DFT results

kesterite-type Cu₂ZnSiTe₄ by r2SCAN+rVV10 → theoretical band gap 0.73 eV [lab value: Cu2ZnSiTe4 (tetragonal, I-42m): band gap 1.47 eV]
(H₂OCl)(SO₃Cl) (space group Cm, monoclinic) by r2SCAN+rVV10 → theoretical band gap 3.63 eV
Ac₂ThO₄I₂ (space group I4/mmm, tetragonal) by DFT-HSE06 → theoretical band gap 4.93 eV
NaMo₂O₄ (space group P1̄, triclinic) by r2SCAN+U → theoretical band gap 1.06 eV
PbPdBr₆ (space group P4₂/m, tetragonal) by r2SCAN+rVV10 → theoretical band gap 1.04 eV
BaTiTe3 (space group Cmc21) by DFT-r2SCAN → theoretical band gap 0.00 eV
CsLuO₂ (space group P4/nmm, tetragonal) by DFT-HSE06 → theoretical band gap 4.36 eV
cesium tetraiodocadmate (space group I4̄2d, tetragonal) by r2SCAN+rVV10 → theoretical band gap 3.01 eV
CaPb₂TeO₆ (space group C2/c, monoclinic) by DD-r2SCANH with spin-orbit coupling → theoretical band gap 4.53 eV
tetragonal TmAgTe₂ by r2SCAN+rVV10 (remark: 4f levels left out) → theoretical band gap 1.02 eV
CsMnVO₄ (space group F4̄3m, cubic) by r2SCAN+U → theoretical band gap 3.03 eV
ordered PdBr₀.₅Cl₁.₅ (space group P1̄, triclinic) by DFT-HSE06 → theoretical band gap 2.09 eV
SrThBr₆ (space group R3̄, rhombohedral) by r2SCAN+rVV10 → theoretical band gap 4.41 eV
Cs₂GeSe₄ (space group C2/m, monoclinic) by DFT-r2SCAN → theoretical band gap 2.09 eV
Li₂TeI₆ (space group P3̄1m, trigonal) by DFT-HSE06 → theoretical band gap 2.32 eV
terbium(III) oxide (space group P6₃22, hexagonal) by DFT-HSE06 (remark: 4f levels left out) → theoretical band gap 4.19 eV [lab value: Tb2O3 (Ia-3): band gap 3.7 eV]
BaPb₂F₆ (space group P3, trigonal), no spin by PBE0 → theoretical band gap 5.88 eV
Cu₂Be₃S₄ (space group P4̄m2, tetragonal) by DFT-HSE06 → theoretical band gap 3.07 eV
Tl3AgSe2 (space group P21/m) by DFT-HSE06 → theoretical band gap 0.72 eV
ordered TeBr₀.₅Cl₀.₅ (space group C2/m, monoclinic) by DFT-HSE06 → theoretical band gap 1.47 eV
Ba2BiInO6 (space group Fm-3m) by DFT-HSE06 → theoretical band gap 0.89 eV
RbNaAu₂O₄ (space group Cmmm, orthorhombic) by DFT-HSE06 → theoretical band gap 2.94 eV
BeScAlS₄ (space group P2₁/c, monoclinic) by r2SCANh → theoretical band gap 2.41 eV
LaAcSe₂I₂ (space group R3̄m, rhombohedral) by HSEsol → theoretical band gap 3.53 eV